Simulation summary

[TASK] near-interface carbon interstitial in SiO2/4H-SiC(1-100), in amorphous SiO2, 1.0 Å from interface 2, coordinated by 1 C and 3 Si in charge state +2 and by 1 C and 2 Si in charge state -2 (remark: one site in one model; one charge is only metastable; includes a wider rearrangement of the stack; the defect moves or rebonds away from this site; not converged with the cell's size; its depth differs with its charge; the same calculation in HSE06 missed its lab check): 0/-2 CTL referenced to the 4H-SiC VBM = 3.54 eV